Calculated properties

[GGA-PBEsol] Zn₃SSe₂ (P3̄m1, no. 164): formation energy = -0.44 eV per atom
[GGA-PBEsol] Ta3WO8 (P2/m): formation energy = -2.48 eV per atom
[r²SCAN] ordered Mg₀.₂₅Zn₀.₇₅O (P3m1, no. 156) (remark: doubtful: it includes the strain energy of another functional's geometry): formation energy = -1.94 eV per atom
[PET-OMat-S (machine-learned potential)] Cd₃Se₂Te (P3m1, no. 156), P3m1-ordered, unlike-pair fraction 33%: formation energy = -0.56 eV per atom